Calculated properties

ZnAl2TiN4 [Pmn21] by DFT (r2SCAN) → V/N 11.2 Å³/atom
Pd3NiO6 [Pmc21] by r2SCAN+U → V/N 11.0 Å³/atom
AlZn2Mo [I4/mmm] by DFT-PBEsol → V/N 14.2 Å³/atom
Ge4TeSe3 [R3m] by r2SCAN+rVV10 → V/N 24.4 Å³/atom
yttrium tungstate (Y2W3O12) [I41/a] by DFT (r2SCAN) → V/N 13.4 Å³/atom
Mn3Rb2S4 [Ibam] by r2SCAN+rVV10 → V/N 24.0 Å³/atom
CdZn3C4N8 [C222] by r2SCAN+rVV10 → V/N 13.6 Å³/atom
Cd2ScLaLi2Sb4 [P-3m1] by DFT-PBEsol → V/N 26.0 Å³/atom